Calculated properties

* Zr$_{2}$WSi$_{2}$ (P4/mbm): HISS mean density of states in a window of roughly ±0.4 eV centred on E$_{F}$ 0.258 states/eV per atom
* La5In3O (Fmmm), Fe substituting for In (9-fold site), 1 in 12: PBEsol mean density of states in a window of roughly ±0.4 eV centred on E$_{F}$ 1.016 states/eV per atom
* ordered Ta$_{0.5}$Nb$_{0.5}$N (P321), neutral Ta$_{\mathrm{Nb}}$ defect (6-fold site), simulation box of 36 atoms: r2SCAN+rVV10 mean density of states in a window of roughly ±0.4 eV centred on E$_{F}$ 0.111 states/eV per atom
* ScHCl (R-3m), Lu substituting for Sc, 1 in 8: r2SCAN+D3(BJ) mean density of states in a window of roughly ±0.4 eV centred on E$_{F}$ 0.240 states/eV per atom
* VZn$_{3}$Ga$_{3}$ (R$\bar{3}$m), Li$_{\mathrm{Zn}}$ defect, substituted fraction x = 1/12: HISS+SOC mean density of states in a window of roughly ±0.4 eV centred on E$_{F}$ 0.208 states/eV per atom
* SrPdAgGe$_{2}$ (I$\bar{4}$m2), Sb$_{\mathrm{Ge}}$ defect, substituted fraction x = 1/10: PBEsol mean density of states in a window of roughly ±0.4 eV centred on E$_{F}$ 0.424 states/eV per atom
* Y$_{2}$Rh$_{4}$AlGe$_{3}$ (P$\bar{4}$m2): LDA mean density of states in a window of roughly ±0.4 eV centred on E$_{F}$ 0.571 states/eV per atom
* Pd2Au8Ag (C2/m): HLE17 mean density of states in a window of roughly ±0.4 eV centred on E$_{F}$ 0.260 states/eV per atom
* B2 W$_{0.5}$Mo$_{0.5}$: LDA mean density of states in a window of roughly ±0.4 eV centred on E$_{F}$ 0.557 states/eV per atom
* ZrTa$_{3}$C$_{4}$ (I4/mmm), neutral Zr$_{\mathrm{Ta}}$ defect (site 2 of 2), simulation box of 40 atoms: HISS mean density of states in a window of roughly ±0.4 eV centred on E$_{F}$ 0.226 states/eV per atom
* La$_{3}$Pt$_{2}$NiZn$_{3}$ (P$\bar{6}$2m), neutral Pt$_{\mathrm{Zn}}$ defect, simulation box of 27 atoms: mBEEF mean density of states in a window of roughly ±0.4 eV centred on E$_{F}$ 0.621 states/eV per atom
* CaYS$_{2}$ (C2/m): PBEsol mean density of states in a window of roughly ±0.4 eV centred on E$_{F}$ 0.336 states/eV per atom, Voigt–Reuss–Hill shear modulus 52.14 GPa, Young's modulus (Voigt–Reuss–Hill average) 128.6 GPa, Voigt-Reuss-Hill Poisson ratio ν$_{VRH}$ 0.234, longitudinal sound speed in the polycrystalline material 6.282 km s⁻¹, transverse sound velocity v$_{t}$ of the polycrystalline aggregate 3.704 km s⁻¹
* CsCl-type PdAl, Ga$_{\mathrm{Pd}}$ defect, x_Ga = 6.25%: LDA mean density of states in a window of roughly ±0.4 eV centred on E$_{F}$ 0.306 states/eV per atom
* Hf$_{4}$Nb$_{2}$TiC$_{7}$ (Imm2), vanadium incorporated on the Nb sublattice (site 1 of 2), substituted fraction x = 1/4: PBEsol mean density of states in a window of roughly ±0.4 eV centred on E$_{F}$ 0.273 states/eV per atom
* CrPd14Ga (P4/mmm), neutral Cr-on-Pd antisite (site 2 of 5), 32-atom cell: PBEsol mean density of states in a window of roughly ±0.4 eV centred on E$_{F}$ 1.225 states/eV per atom, degree of spin polarisation around E$_{F}$ 21.59 %, largest on-site spin moment 2.933 μB
* ZrNb3C3 (R3m), neutral Nb vacancy (site 3 of 3), 28-atom cell: HSE12 mean density of states in a window of roughly ±0.4 eV centred on E$_{F}$ 0.366 states/eV per atom
* La$_{3}$Ti$_{4}$O$_{12}$ (Amm2), neutral V$_{\mathrm{La}}$ defect (site 1 of 3), simulation box of 38 atoms: r2SCAN mean density of states in a window of roughly ±0.4 eV centred on E$_{F}$ 0.392 states/eV per atom
* Zr2C (P-3m1), Ti substituting for Zr, 5.56% Ti: vdW-DF-cx mean density of states in a window of roughly ±0.4 eV centred on E$_{F}$ 0.847 states/eV per atom
* Mg$_{5}$Pd$_{4}$In$_{4}$ (I4/m): HSE06 mean density of states in a window of roughly ±0.4 eV centred on E$_{F}$ 0.237 states/eV per atom
* Au$_{5}$Ag$_{2}$Zn$_{5}$ (C2/m), neutral Zn$_{\mathrm{Au}}$ defect (next to 2 Ag, 3 Au and 7 Zn), simulation box of 36 atoms: r2SCAN (remark: doubtful) mean density of states in a window of roughly ±0.4 eV centred on E$_{F}$ 0.275 states/eV per atom
* ZrNi$_{4}$Ag (F$\bar{4}$3m): HSE12 mean density of states in a window of roughly ±0.4 eV centred on E$_{F}$ 0.369 states/eV per atom
* LaNiGa$_{3}$ (I4mm), Ba$_{\mathrm{La}}$ defect, substituted fraction x = 1/5: PBEsol mean density of states in a window of roughly ±0.4 eV centred on E$_{F}$ 0.526 states/eV per atom
* SnSi4CGe4 (I-4m2), P substituting for C, 1 in 5: SOGGA mean density of states in a window of roughly ±0.4 eV centred on E$_{F}$ 0.174 states/eV per atom
* Ti2InN (P63/mmc): rev-vdW-DF2 mean density of states in a window of roughly ±0.4 eV centred on E$_{F}$ 0.536 states/eV per atom